crystal, space group, system, theory, remark, result
tetragonal Sn3AuBa, #107, -, r²SCAN+SOC, -, mean density of states in a window of roughly ±0.2 eV centred on E_F 0.235 states/eV per atom
hexagonal InTi4SiC2, #187, "B_C, sublattice concentration 1/8", r2SCAN, -, mean density of states in a window of roughly ±0.4 eV centred on E_F 0.370 states/eV per atom
hexagonal Ta3HfC2, #194, -, vdW-DF, -, mean density of states in a window of roughly ±0.4 eV centred on E_F 0.581 states/eV per atom
(100)-oriented tetragonal AuAgRb2H6 surface, #139, 5.8 Å thin film, WC, doubtful: it includes the strain energy of another functional's geometry, γ_surf 0.17 J m-2